{"formula": "gas-phase abstraction Ir(MeCp)(chd) + CH3 → Ir(cyclo[CH2CHCHCHCHCH])(MeCp) + CH4", "case": "chd: 1,3-cyclohexadiene", "xc": "ωB97X-D3(BJ)", "distance between the C and H atoms of the reacting bond in the first reactant [angstrom]": 1.11, "Mayer bond index for the C-H bond that reacts in the first reactant": 0.93, "Hirshfeld charge of Ir in the first reactant [e]": 0.15, "q_Hirshfeld(C) at the reaction site in the first reactant [e]": -0.08}
{"formula": "Al(CH3)3* + RhF6* → Al(CH3)3F* + RhF5* on RhAl(110) (Al/Rh termination)", "xc": "rev-vdW-DF2", "remark": "this method puts whole depositions too far uphill", "reaction energy with each species adsorbed separately [eV]": -3.38}
{"formula": "Ca_i in a-SiN:H ([H] = 20 at.%)", "case": "εF = Eg/2, referenced to the VBM", "xc": "DD-PBE0 on r2SCAN geometries", "remark": "not checked against measurements; the glass is a bond-switching model; no lower charge was tried; the guest binds to a flaw of the glass in some cells", "stable charge state q [e]": 0.00}
{"formula": "InGaZnO4", "sg": "P2/m", "case": "Rh on Ga's site, with its cations ordered, in its lowest form at each charge", "xc": "DD-r2SCAN", "remark": "not checked against measurements", "charge-state transition level (2+/+) referenced to the VBM [eV]": 0.94, "linear pressure coefficient of ε(+2/+1) − E_VBM [meV/GPa]": -18, "pressure coefficient of the depth of the (+2/+1) charge transition level below the conduction band edge [meV/GPa]": 41}
{"formula": "α-cristobalite SiO2(101) with 4.9 single silanols per nm²", "case": "reaction O-Ru(EtCp)* + H2O → O-Ru(OH)* + EtCpH (co-reactant's ligand exchange; following O-H* + Ru(EtCp)(dmpd) → O-Ru(EtCp)* + Hdmpd; the grafted Ru is bonded to one O and one OH of the surface; dmpd = 2,4-dimethylpentadienyl), 1.63 nm² cell", "xc": "transition-state theory on rev-vdW-DF2//r2SCAN+rVV10", "remark": "r2SCAN+rVV10 missed its lab check on barriers; a lower path may exist; a spin crossing wasn't calculated; the products lie above the transition state", "log10 of the number of barrier crossings per second per free site from the gas at 1 Torr, 100 °C": 1.7, "log10 of the number of barrier crossings per second per free site from the gas at 1 Torr, 200 °C": 1.5, "log10 of the number of barrier crossings per second per free site from the gas at 1 Torr, 300 °C": 1.4, "log10 of the number of barrier crossings per second per free site from the gas at 1 Torr, 400 °C": 1.3, "log₁₀ of the first-order rate constant for reaction from the adsorbed state, in s⁻¹, at 100 °C": 2.1, "log₁₀ of the first-order rate constant for reaction from the adsorbed state, in s⁻¹, at 200 °C": 4.2}
{"formula": "free-standing rutile (P42/mnm) TiO2(110) slab with 8 cation layers", "case": "nothing adsorbed on either face", "xc": "r2SCAN on r2SCAN+rVV10 geometries", "remark": "not checked against measurements; these methods wrongly put other TiO2 phases below rutile", "energy above the bulk P42/mnm rutile phase [meV per cation]": 95.6}
{"formula": "Sc(CH3)Br2* + H* → ScBr2* + CH4* on Al3Sc(111) (Al/Sc termination)", "xc": "r2SCAN+rVV10//rev-vdW-DF2", "remark": "the same calculation in rev-vdW-DF2 missed its lab check; the saddle is only one stage's, and another may be higher; DFT didn't follow the whole path", "energy barrier measured from the isolated adsorbed reactants [eV]": 0.89}
{"formula": "reaction Ru(Cp)* → Ru(cyclo[CCHCHCHCH])* + H* on Al-terminated RuAl(100)", "xc": "harmonic transition-state theory on optB88-vdW//rev-vdW-DF2", "remark": "the same calculation in rev-vdW-DF2 missed its lab check on barriers", "log10 kf(200 °C) in s⁻¹": -10.7, "log10 kf(300 °C) in s⁻¹": -6.7, "log10 kf(400 °C) in s⁻¹": -3.8, "log10 of the site-normalized backward rate constant in s⁻¹ at unit coverages, 300 °C": 1.4}
{"formula": "the reaction HCOOH* → HCOO* + H* on Ru(0001) precovered with 1.3 (EtCp) per nm²", "case": "1.59 nm² cell", "xc": "harmonic transition-state theory on r2SCAN+rVV10//rev-vdW-DF2", "remark": "the same calculation in rev-vdW-DF2 missed its lab check on clean surfaces' barriers; any barrier to entering the layer is left out", "log10 γ (reaction probability per gas-phase collision with the surface, no blocking by the layer, 300 °C)": 0.0}
{"formula": "gas-phase dissociative electron attachment e⁻ + InMe(OMe)2 → In(OMe)2⁻ + CH3", "xc": "ωB97M-V//ωB97X-D3(BJ)", "remark": "not checked against measurements", "thermodynamic energy threshold E_thr at 0 K [eV]": 0.07}
{"formula": "La3TiBi5", "sg": "P6_3/mcm", "case": "at the r2SCAN equilibrium geometry", "xc": "DFT-PBEsol", "remark": "without dispersion, so weakly bound layers or chains may lie too far apart", "vF (Fermi-surface average) [×10⁵ m/s]": 6.20}
{"formula": "GaP", "sg": "F-43m", "case": "laterally shifted antiphase boundary on (110), sheared in-plane away from the ideal structure, repeat length 29 Å", "xc": "HSE06 on r2SCAN geometries", "remark": "not checked against measurements", "theoretical narrowing of the energy gap Eg [eV]": 0.268, "valence-band offset relative to the perfect crystal (positive when the edge is higher) [eV]": 0.178, "conduction-band-edge shift with respect to the defect-free crystal, ΔE_CBM [eV]": -0.090, "theoretical band gap of the unfaulted crystal [eV]": 2.258}
{"formula": "amorphous Si3N4 with surface densities of 4.3 NH2 and 4.3 NH per nm²", "case": "SiCl4 adsorbed, 1.16 nm² surface unit cell, gas-phase pressure of 10 Pa", "xc": "transition-state theory on optB88-vdW//r2SCAN+rVV10", "remark": "not checked against measurements; includes a surface proton's move; one patch of a glass that a learned potential made; the slab has a lower form", "log10 of the equilibrium site occupancy (fraction of sites) by the intact molecule at 250 °C, neglecting reactions": -2.8}
{"formula": "CH3CC(ads) → CH2CC(ads) + H(ads) on Si-terminated TaSi2(10-12)", "xc": "harmonic transition-state theory on rev-vdW-DF2", "remark": "this method missed its lab check on barriers", "log10 kf(200 °C) in s⁻¹": 0.1, "log10 kf(300 °C) in s⁻¹": 2.3, "log10 kf(400 °C) in s⁻¹": 3.9, "log10 of the site-normalized backward rate constant in s⁻¹ at unit coverages, 300 °C": 5.8}
{"formula": "gaseous TaF3⁺", "case": "doublet, cation of: tantalum trifluoride", "xc": "ωB97X-D3(BJ)", "harmonic normal-mode frequency no. 1 of 6 counted from the lowest [cm⁻¹]": 39, "harmonic normal-mode frequency no. 2 of 6 counted from the lowest [cm⁻¹]": 177, "harmonic normal-mode frequency no. 3 of 6 counted from the lowest [cm⁻¹]": 178, "harmonic normal-mode frequency no. 4 of 6 counted from the lowest [cm⁻¹]": 784, "harmonic normal-mode frequency no. 5 of 6 counted from the lowest [cm⁻¹]": 784, "harmonic normal-mode frequency no. 6 of 6 counted from the lowest [cm⁻¹]": 784}
{"formula": "In-Ga-Zn oxide (amorphous, 2:1:3 metal atomic ratio)", "case": "O atom (bonded to 1 In, 1 Ga and 1 Zn; 2.89 Å from the defect) at an O vacancy holding one H (charge +1; as H on metal; the missing O was bonded to 2 In, 1 Ga and 1 Zn; nearest metals In at 2.1 Å, In at 2.3 Å, Ga at 2.3 Å, Zn at 3.0 Å and Zn at 3.4 Å)", "xc": "DFT (r2SCAN)", "remark": "such values missed their lab check; a learned potential made the glass", "¹⁷O C_Q [MHz]": 4.56, "quadrupolar asymmetry parameter ηQ": 0.17}
{"formula": "isolated neutral Na–Os atom pair", "case": "lowest state found, referenced to the free atoms", "xc": "scalar-relativistic ωB97M-V", "remark": "not checked against measurements; lacks spin-orbit coupling, which matters here", "interatomic potential at 1.5 Å [eV]": 11.33, "interatomic potential at 1.6 Å [eV]": 7.824, "interatomic potential at 1.8 Å [eV]": 3.150, "interatomic potential at 2 Å [eV]": 0.855, "interatomic potential at 2.2 Å [eV]": -0.292, "interatomic potential at 2.4 Å [eV]": -0.823}
{"formula": "gaseous TeCl(NEtMe)", "case": "name: chloro(ethylmethylamido)tellurium", "xc": "binary-encounter-Bethe (BEB) theory on Hartree-Fock orbitals with an ωB97M-V threshold", "remark": "not checked against measurements", "total ionisation cross section σ_ion for 10 eV electrons [Å²]": 0.546, "total ionisation cross section σ_ion for 12 eV electrons [Å²]": 1.35, "total ionisation cross section σ_ion for 15 eV electrons [Å²]": 3.28, "total ionisation cross section σ_ion for 20 eV electrons [Å²]": 7.30, "total ionisation cross section σ_ion for 30 eV electrons [Å²]": 12.9, "total ionisation cross section σ_ion for 50 eV electrons [Å²]": 17.3}
{"formula": "MoO2Cl2 adsorbed on bare Si0.5Ge0.5(100), with buckled dimers (p(2×2))", "case": "coverage 0.82 per nm², intact", "xc": "ωB97M-V//r2SCAN+rVV10", "remark": "the same calculation in r2SCAN+rVV10 missed its lab check; one random arrangement of the alloy; at best metastable, as a reacted form is lower in r2SCAN+rVV10", "electronic adsorption energy ΔE_ads, exothermic negative [eV]": -2.31}
{"formula": "monoclinic HfO2", "sg": "P21/c", "case": "Cu on Hf's site, net spin 1 μB at charge -2 and 0 μB at charge -3", "xc": "hybrid DFT (HSE06)", "remark": "the host also self-traps holes; such energies were too low in their lab check", "vertical PL energy, valence band hole captured by the defect at q = -3 [eV]": 3.26, "E_opt (vertical), hole photoionization to the valence band from charge -2 [eV]": 5.47}
{"formula": "the reaction Ta(CH3)2* → Ta(CH3)* + CH3* on Al-terminated Al3Ta(110)", "xc": "rev-vdW-DF2", "remark": "the saddle has no imaginary mode on a rigid slab", "r(Ta···C) of the scissile bond in the transition structure [angstrom]": 3.27, "total net Bader charge of the adsorbed species in the TS geometry [e]": -1.34, "ZPE difference between transition state and initial state [eV]": -0.02}
{"formula": "gaseous IrF4", "case": "name: iridium tetrafluoride", "xc": "binary-encounter-Bethe (BEB) theory on Hartree-Fock orbitals with an ωB97M-V threshold", "remark": "not checked against measurements; Hartree-Fock's electronic state may differ from DFT's", "peak electron-impact total ionization cross section (TICS) [Å²]": 7.47, "electron energy at the peak of the ionisation cross section [eV]": 122}
{"formula": "a-InZnO (In:Zn = 1:2)", "case": "O atom (bonded to 2 In and 2 Zn; 3.21 Å from the defect) at an O vacancy (charge 0; the missing O was bonded to 4 In; nearest metals In at 1.7 Å, In at 1.8 Å, In at 2.5 Å, Zn at 2.9 Å and In at 2.9 Å)", "xc": "HSE06 on r2SCAN geometries", "remark": "such values missed their lab check; a learned potential made the glass; includes a lasting rearrangement of the glass", "¹⁷O C_Q [MHz]": 2.53}
{"formula": "amorphous Al2O3 with 7.2 OH per nm²", "case": "inhibitor layer of hexamethyldisilazane (bound by SiMe3(NHSiMe3) + H* → SiC3H9* + SiC3H11N), 1.11 nm² cell", "xc": "r2SCAN+rVV10", "remark": "this method missed its lab check on layers' densities and losses; one patch of a glass that a learned potential made; the slab has a lower form; this layer may not form", "saturated surface coverage, with filling stopped when sites run out or the energy gain per further molecule is more than 0.5 eV below that of the first [molecules per nm²]": 2.7}
{"formula": "a-InZnO (In:Zn = 1:1)", "case": "Zn atom (bonded to 4 O; 3.67 Å from the defect) at an O vacancy (charge +2; the missing O was bonded to 4 In; nearest metals In at 2.3 Å, In at 2.3 Å, In at 2.3 Å, In at 2.5 Å and In at 3.3 Å)", "xc": "DFT (r2SCAN)", "remark": "not checked against measurements; a learned potential made the glass; the structure isn't a minimum in HSE06; includes a lasting rearrangement of the glass; without the cell's charged background, about 0.2 eV higher per unit of positive charge; with the core hole its sign may differ", "initial-state Zn 1s binding energy relative to the average for zinc in the defect-free film [eV]": -0.27, "initial-state zinc 1s core-electron binding energy minus that of the same atom without the defect [eV]": -0.18}
{"formula": "SiH3SiH2 adsorbed on Si-terminated tetragonal MoSi2(112) precovered with 19.4 Mo per nm²", "case": "1.24 nm² cell", "xc": "rev-vdW-DF2", "remark": "this method missed its lab check on clean surfaces; a pose with a barely broken bond is lower; an adsorbed state may be short-lived", "formation energy with SiH4(g) and H2(g) as reference states [eV]": -3.41, "ΔE_ads relative to the clean surface (positive = weaker adsorption) [eV]": -2.50}
{"formula": "monoclinic ZrO2", "case": "Ca(Zr) center, most stable configuration of each charge state", "xc": "DFT (r2SCAN)", "remark": "not checked against measurements", "lowest diagonal component of the elastic dipole tensor in its principal axes, for charge state -2 and a Fermi level at the valence band edge (positive if it swells the crystal) [eV]": 5.4, "intermediate principal value of the elastic dipole tensor (positive = expansive) for charge state -2, Fermi level at the VBM [eV]": 8.8, "P1 in the -2 charge state for EF = Ev (elastic dipole principal values ordered P1 ≥ P2 ≥ P3, positive for dilatation of the crystal) [eV]": 16.4}
{"formula": "the reaction MoO2Cl2* → MoO2Cl* + Cl* on Mo(110) precovered with 3.6 CH3 per nm²", "case": "1.12 nm² cell", "xc": "optB88-vdW//rev-vdW-DF2", "remark": "the same calculation in rev-vdW-DF2 missed its lab check on clean surfaces' barriers", "barrier height from the adsorbed reactant to the transition state [eV]": 0.29, "transition-state energy referenced to the vapor-phase reactant [eV]": -4.25, "coverage-induced shift of the transition-state energy from its clean-surface value, both relative to the gas phase [eV]": 0.23}
{"formula": "a-GaZnO (Ga:Zn = 2:1)", "case": "Zn atom (bonded to 4 O; to 5 O without the defect; 2.90 Å from the defect) at interstitial H (charge -1; as a hydroxyl; nearest metals Ga at 2.4 Å, Ga at 2.4 Å, Ga at 2.5 Å, Ga at 2.5 Å and Ga at 2.6 Å)", "xc": "DFT (r2SCAN)", "remark": "such values missed their lab check; a learned potential made the glass; metals trap two of the electrons, and in HSE06 such forms are almost never as stable as charge +1", "C_Q(⁶⁷Zn) [MHz]": -15.7, "quadrupolar asymmetry parameter ηQ": 0.47}
{"formula": "thermal ALD of TiSi2 on Si-terminated C54 TiSi2(111) using TiCl4 followed by SiH2I2", "case": "doses: 10 Pa for 2 s then 100 Pa for 10 s, with 5 s purges", "xc": "a mean-field microkinetic model on rev-vdW-DF2 (worse than guessing on published processes)", "remark": "this model missed its lab check; saturation is unsure, as dense layers rebuild the surface; no growth of TiSi2; that may be false, as this functional puts deposition too far uphill", "net Si deposition per ALD cycle at 400 °C [atoms/nm²]": -0.23, "net Ti deposition per ALD cycle at 400 °C [atoms/nm²]": -0.12}
{"formula": "*SiCl2N(CH3)2 → *SiClN(CH3)2 + *Cl on the Co/Si-terminated CoSi(100) facet", "xc": "harmonic transition-state theory on optB88-vdW//rev-vdW-DF2", "remark": "the same calculation in rev-vdW-DF2 missed its lab check on barriers", "log10 kf(200 °C) in s⁻¹": 5.4, "log10 kf(300 °C) in s⁻¹": 6.7, "log10 kf(400 °C) in s⁻¹": 7.6, "log10 of the site-normalized backward rate constant in s⁻¹ at unit coverages, 300 °C": 9.5}
{"formula": "Ir", "sg": "Fm-3m", "case": "freestanding 1.11 nm thick membrane with (111) surface orientation, made, 5 layers of atoms, upper face decorated with ordered oxygen adatoms at an areal density of 7.8 nm⁻²", "xc": "RPBE on rescaled r2SCAN geometries", "electronic density of states D(EF) per atom of the conducting material [states/(eV atom)]": 1.21}